Computed values

gas-phase dissociation NbF5(NCMe)⁻ (in loosely held pieces) → NbF5⁻ + MeCN, NCMe: acetonitrile
functional: ωB97M-V//ωB97X-D3(BJ)
remark: not checked against measurements; the ion may have a lower form
energy of dissociation at 0 K: 0.52 eV

atomic O adsorbed on Al/Cu-terminated θ-CuAl2(101)
functional: r2SCAN+rVV10//rev-vdW-DF2
remark: the same calculation in rev-vdW-DF2 missed its lab check
formation energy with H$_2$O(g) and H$_2$(g) as reference states: -1.73 eV

an extra Al atom in amorphous Si2N2O, charge +1, mean over cells
functional: r²SCAN
remark: a learned potential made the glass
Bader charge of Al at the transition state of migration: 1.82 e
M$_{tot}$ (migration transition state): 0.0 μ_B
distance between Al and the closest neighboring atom in the activated state of migration: 1.89 angstrom
transition-state strain energy of the glass matrix for migration: 3.83 eV

β-gallium oxide, Os substitutional on Ga, charge +2, spin 3/2, on the Ga site with 6 O at a mean 2.00 Å, about Cs symmetry, nucleus: Os with 6 O at 1.92 to 2.00 Å, part of the defect and with the most spin
functional: DD-PBE0 on HSE06 geometries
remark: transition-metal guests' couplings missed their lab check; much of the isotropic part may be the PAW potential's error; the PAW potential made test molecules' isotropic parts too large; the orbital term is left out, and may be large; the isotropic part lacks core polarization
¹⁸⁹Os HFC constant a$_{iso}$: -355 MHz